trigonal Sn2SrCl6 (space group P31m, trigonal) was studied in optB86b-vdW, where its ρ equals 3.91 g/cc.
tetragonal AuBi2O2I3 (space group P4/nmm, tetragonal) was studied in r²SCAN+rVV10, where its ρ equals 8.29 g/cc, its energy relative to competing phases equals 43 meV atom⁻¹ and its E_coh per atom equals 3.16 eV atom⁻¹.
orthorhombic TaZrN2 (space group Pnma, orthorhombic) was studied in r2SCAN meta-GGA, where its ρ equals 10.89 g/cc, its energy relative to competing phases equals 78 meV atom⁻¹, its E_coh per atom equals 7.38 eV atom⁻¹ and its electronic DOS g(EF) equals 0.16 per eV per atom.
Within r2SCAN meta-GGA, orthorhombic IrUSi (space group Pnma, orthorhombic) is found to have a ρ of 14.00 g/cc, an energy relative to competing phases of 14 meV atom⁻¹, an E_coh per atom of 6.59 eV atom⁻¹ and an electronic DOS g(EF) of 0.69 per eV per atom.
KTaF6 (space group P-31c) was studied in r2SCAN meta-GGA, where its ρ equals 3.29 g/cc, its energy relative to competing phases equals 14 meV atom⁻¹ and its E_coh per atom equals 5.26 eV atom⁻¹.
Within r2SCAN meta-GGA, Ta5GeC4 (space group P-6m2) is found to have a ρ of 13.88 g/cc, an energy relative to competing phases of 41 meV atom⁻¹, an E_coh per atom of 8.01 eV atom⁻¹ and an electronic DOS g(EF) of 0.32 per eV per atom.
cubic PaAs (space group Fm-3m, cubic) was studied in r2SCAN meta-GGA, where its ρ equals 10.52 g/cc, its E_coh per atom equals 5.83 eV atom⁻¹ and its electronic DOS g(EF) equals 0.821 per eV per atom.
Within r2SCAN meta-GGA, trigonal Na4MgS6C6N6 (space group P-31c, trigonal) is found to have a ρ of 1.74 g/cc, an energy relative to competing phases of 93 meV atom⁻¹ and an E_coh per atom of 4.68 eV atom⁻¹.
Within r²SCAN+rVV10, Tl2SeO3 (space group Cm) is found to have a ρ of 7.58 g/cc and an E_coh per atom of 3.59 eV atom⁻¹.
Within r²SCAN+rVV10, monoclinic SnPbF8 (space group C2/c, monoclinic) is found to have a ρ of 6.25 g/cc, an energy relative to competing phases of 42 meV atom⁻¹ and an E_coh per atom of 3.71 eV atom⁻¹.
tetragonal BiTl2Na (space group P4/mmm, tetragonal) was studied in r2SCAN meta-GGA, where its ρ equals 9.07 g/cc, its E_coh per atom equals 2.04 eV atom⁻¹ and its electronic DOS g(EF) equals 0.61 per eV per atom.
Within r2SCAN meta-GGA, trigonal Mn2Ca10N7 (space group P-3m1, trigonal) is found to have a ρ of 2.66 g/cc, an energy relative to competing phases of 73 meV atom⁻¹, an E_coh per atom of 4.07 eV atom⁻¹ and an electronic DOS g(EF) of 0.22 per eV per atom.